At the HSE level, the (Be_{Ga} + V_{Ga}) complex in wurtzite gallium nitride (P6_3mc) (energetically preferred configuration in each charge state) (remark: not checked against measurements) shows a lowest diagonal component of the elastic dipole tensor in its principal axes, for charge state -2 and a Fermi level at the valence band edge (positive if it swells the crystal) of -7.1 eV, a middle eigenvalue of the elastic dipole tensor, charge state -2, EF at the valence band maximum (positive for lattice expansion) of -3.9 eV and a maximum principal elastic dipole, charge -2, EF − E_VBM = 0 (positive for expansion) of -0.6 eV.